ZrSnS₃ [Pnma], (100)-oriented surface, top layer Sn, then S (out of ZrS), S, Zr (out of ZrS) and S by r²SCAN+rVV10 -> tensile surface stress τ averaged over in-plane directions 0.1 N/m
TlSmSe₂ [R3̄m], (101̄4)-oriented surface, top layer Se, then TlSm by r²SCAN+rVV10 (remark: 4f levels left out) -> tensile surface stress τ averaged over in-plane directions 0.4 N/m
Mg₃Te₂Se [Cc], (010)-oriented surface, top layer Mg, then MgTeSe by r²SCAN+rVV10 -> tensile surface stress τ averaged over in-plane directions 0.1 N/m
LaCu₂Ge₂ [I4/mmm], (001)-oriented surface, top layer a half layer of La, then Ge by DFT (r2SCAN) -> tensile surface stress τ averaged over in-plane directions 0.8 N/m
SiO₂ (silicon(IV) oxide) [P6₃22], (101̄0)-oriented surface, top layer a half layer of O, then Si₂O by DFT (r2SCAN) -> tensile surface stress τ averaged over in-plane directions 0.6 N/m
WCoP [Pnma], (001)-oriented surface, top layer W, then P by DFT (r2SCAN) -> tensile surface stress τ averaged over in-plane directions 2.7 N/m
TbAl₂ (terbium dialuminide) [Fd3̄m], (110)-oriented surface, top layer a half layer of Al, then TbAl by DFT (r2SCAN) -> tensile surface stress τ averaged over in-plane directions 0.8 N/m
monoclinic Ni₄B₃, (111̄)-oriented surface, top layer Ni, then 2 Ni by DFT (r2SCAN) -> tensile surface stress τ averaged over in-plane directions 2.6 N/m